Simulation summary

Within HSE06, Nb2VO6(001) surface (P4_2/mnm) (a half layer of VO2 termination above NbO2, from the bulk band edges) is found to have a valence band maximum below the vacuum level of 3.91 eV.
Within HSE06, the (100) surface of Cs5FeO4 (P21/c) (ending in Cs over O and Cs, from the bulk band edges) (remark: The ionisation energy lies outside the usual range, so it may be wrong) is found to have a valence band maximum below the vacuum level of 1.91 eV.
Within r²SCAN, Sr2IrO5(100) surface (Pnma) (a half layer of O termination above Sr, O and SrIrO2, from the bulk band edges) is found to have a valence band maximum below the vacuum level of 4.78 eV.
tetragonal YOF(001) surface (a half layer of F termination above Y, from the bulk band edges) was studied in HSE06, where its valence band maximum below the vacuum level equals 7.94 eV.
InTaO4(010) surface (Pnc2) (O termination above O, from the bulk band edges) was studied in HSE06, where its valence band maximum below the vacuum level equals 9.95 eV.
Na2OsO4(21-30) surface (P-62m) (O termination above Na (out of NaOs), O, O (out of NaO2), NaOs and O, from the bulk band edges) was studied in HSE06, where its valence band maximum below the vacuum level equals 5.93 eV.
The (001) surface of Rb2UO2Cl4·2H2O (P-1) (ending in OH over ClH, from the bulk band edges) was studied in HSE06, where its valence band maximum below the vacuum level equals 8.49 eV.
AgGaO2(110) surface (Pna2_1) (O termination above Ga and O, from the bulk band edges) was studied in HSE06, where its valence band maximum below the vacuum level equals 7.67 eV.
The (110) surface of Y3ScO6 (Cmc21) (ending in O over YO, from the bulk band edges) was studied in r²SCAN, where its valence band maximum below the vacuum level equals 5.43 eV.
Ge-III(100) surface (Ge termination above Ge, Ge and Ge, from the bulk band edges) was studied in HSE06, where its valence band maximum below the vacuum level equals 4.95 eV. As measured, Ge (Fd-3m) has an ionisation energy of 4.8 eV (photoelectric threshold).
Hf3O3N2(100) surface (Cmcm) (Hf3O3N2 termination above Hf3O3N2, from the bulk band edges) was studied in HSE06, where its valence band maximum below the vacuum level equals 5.99 eV.
Within HSE06, BaAg2GeSeS3(11-1) surface (P1) (Ag termination above SeS, from the bulk band edges) is found to have a valence band maximum below the vacuum level of 5.00 eV.
A (10-2) slab of phase Egg (AlSiO3(OH)) (O termination above O and SiH, from the bulk band edges) was studied in HSE06, where its valence band maximum below the vacuum level equals 9.39 eV.
The (131) surface of LiLa4NiO8 (Cmmm) (ending in half a plane of O over 2 La, from the bulk band edges) was studied in HSE06, where its valence band maximum below the vacuum level equals 6.33 eV.
MgCrO4(110) surface (Cmcm) (O termination above Cr and 2 O, from the bulk band edges) was studied in r²SCAN, where its valence band maximum below the vacuum level equals 9.95 eV.
shandite Co3InSnS2(01-12) surface (CoInSn termination above S, from the bulk band edges) was studied in HSE06, where its valence band maximum below the vacuum level equals 4.28 eV.
Within HSE06, Sr2ScGaTe5(010) surface (Cmc2_1) (a half layer of Te termination above Te, from the bulk band edges) is found to have a valence band maximum below the vacuum level of 5.77 eV.
The (10-1) surface of Sr2SiTe2S2 (P21/m) (ending in Sr over Te, from the bulk band edges) was studied in r2SCAN+rVV10, where its valence band maximum below the vacuum level equals 4.13 eV.
Within HSE06, AgCuZnSiTe4(001) surface (I-4) (Cu (out of AgCu) termination above 2 Te, from the bulk band edges) is found to have a valence band maximum below the vacuum level of 4.86 eV.
Sr3Co(CN)3(10-10) surface (P6_3/m) (N termination above Sr, from the bulk band edges) was studied in HSE06, where its valence band maximum below the vacuum level equals 2.63 eV.
Within HSE06, SnGeTe2(0001) surface (R-3m) (a half layer of Sn termination above Te, from the bulk band edges) is found to have a valence band maximum below the vacuum level of 4.04 eV.
chalcopyrite-type CuPN2(110) surface (N termination above CuP, from the bulk band edges) was studied in r²SCAN, where its valence band maximum below the vacuum level equals 5.29 eV.
Ca4GeSi(01-12) surface (R-3m) (2 Ca termination above GeSi, from the bulk band edges) was studied in HSE06, where its valence band maximum below the vacuum level equals 3.14 eV.
Within r²SCAN, diamond cubic Si(110) surface (Si termination above Si, from the bulk band edges) is found to have a valence band maximum below the vacuum level of 5.29 eV. Experiment gives the (110) surface of Si (Fd-3m) an ionisation energy of 5.3 eV (single crystal, (110) face, clean reconstructed surface).
The (100) surface of SrAl4O7 (Pmn21) (ending in half a plane of SrO over Al, from the bulk band edges) was studied in r²SCAN, where its valence band maximum below the vacuum level equals 6.55 eV.
RhPS(001) surface (Pca2_1) (S termination above Rh, from the bulk band edges) was studied in HSE06, where its valence band maximum below the vacuum level equals 5.83 eV.
ZnGa4As4S(01-120) surface (R3m) (ZnGa4As4S termination above ZnGa4As4S, from the bulk band edges) was studied in r²SCAN, where its valence band maximum below the vacuum level equals 5.18 eV.
Within r2SCAN+U, the (110) surface of ScMoO4 (Pbcn) (ending in O over Mo, from the bulk band edges) is found to have a valence band maximum below the vacuum level of 5.57 eV.
Within HSE06, SrCaCoF7(100) surface (Pnma) (F termination above CaF4, from the bulk band edges) is found to have a valence band maximum below the vacuum level of 9.75 eV.
Within r²SCAN, Sr3V2O8(01-15) surface (R-3m) (O termination above 2 O, from the bulk band edges) is found to have a valence band maximum below the vacuum level of 7.09 eV.
K2CdPb(100) surface (Cmcm) (K termination above CdPb, from the bulk band edges) was studied in HSE06, where its valence band maximum below the vacuum level equals 2.10 eV.
Within r²SCAN, half-Heusler HfIrSb(110) surface (HfIrSb termination above HfIrSb, from the bulk band edges) is found to have a valence band maximum below the vacuum level of 4.37 eV.